r²SCAN predicts that the neutral Pt vacancy (V_Pt) (12-fold site) in MgPt5Ga [#123] (simulation box of 28 atoms) has a N(E) within ~0.4 eV of E_F of 0.615 states/eV per atom. PBEsol predicts that Cu2ZrTe3 [#12] has a N(E) within ~0.4 eV of E_F of 0.152 states/eV per atom.